At the DFT-r2SCAN level, Y3AlSi2 (No. 62) shows a magnetic moment of 0.08 Bohr magnetons per atom. At the DFT-r2SCAN level, CuMn4S8 (No. 216) shows a magnetic moment of 1.00 Bohr magnetons per atom. According to DFT-r2SCAN, Mn2FeSi (No. 216) has a magnetic moment of 0.50 Bohr magnetons per atom. According to DFT-r2SCAN, ScVGe (No. 139) has a magnetic moment of 0.00 Bohr magnetons per atom. According to DFT-r2SCAN, ScZr2Al (No. 139) has a magnetic moment of 0.00 Bohr magnetons per atom. At the r2SCAN+U level, CoBO3 (P-1) shows a magnetic moment of 0.00 Bohr magnetons per atom. At the DFT-r2SCAN level, LaCo2Zn2 (No. 12) shows a magnetic moment of 0.00 Bohr magnetons per atom. According to DFT-r2SCAN, FeNi (No. 129) has a magnetic moment of 1.71 Bohr magnetons per atom. As measured, Fe0.5Ni0.5 (alloy, Fm-3m) has a saturation moment per atom of 1.56 μB (single crystal, 300 K, disordered, volume magnetization). According to r2SCAN+U, K2Mn(SO4)2·2H2O (P-1) has a magnetic moment of 0.00 Bohr magnetons per atom. According to DFT-r2SCAN, ZrVSb (I4/mmm) has a magnetic moment of 0.00 Bohr magnetons per atom. According to r2SCAN+rVV10, KBaCrS4 (No. 11) has a magnetic moment of 0.14 Bohr magnetons per atom. According to r2SCAN+rVV10, Cs2CuAmCl6 (No. 225) has a magnetic moment of 0.60 Bohr magnetons per atom. According to DFT-r2SCAN, MgPa4O10 (No. 87) has a magnetic moment of 0.13 Bohr magnetons per atom. At the r2SCAN+U level, ScCr3O9 (Cc) shows a magnetic moment of 0.00 Bohr magnetons per atom. According to DFT-r2SCAN, K2AgP4O12 (No. 9) has a magnetic moment of 0.05 Bohr magnetons per atom. According to DFT-r2SCAN, Ta2NbCr (No. 123) has a magnetic moment of 0.00 Bohr magnetons per atom. According to r2SCAN+U, CeHfF7 (No. 4) has a magnetic moment of 0.11 Bohr magnetons per atom. At the DFT-r2SCAN level, KMg3(CO3)4 (No. 155) shows a magnetic moment of 0.05 Bohr magnetons per atom. According to r2SCAN+U, CsNpO2(CO3) (No. 194) has a magnetic moment of 0.25 Bohr magnetons per atom. According to DFT-r2SCAN, SrCu(SeO4)2 (P-1) has a magnetic moment of 0.00 Bohr magnetons per atom. According to DFT-r2SCAN, Rb3SrPu2O9 (No. 8) has a magnetic moment of 0.00 Bohr magnetons per atom. At the r2SCAN+U level, ZnFeSn2O6 (No. 1) shows a magnetic moment of 0.00 Bohr magnetons per atom. According to r2SCAN+rVV10, Y6ZnBi2 (No. 189) has a magnetic moment of 0.68 Bohr magnetons per atom. According to DFT-r2SCAN, Gd2ZrO5 (No. 63) has a magnetic moment of 0.00 Bohr magnetons per atom.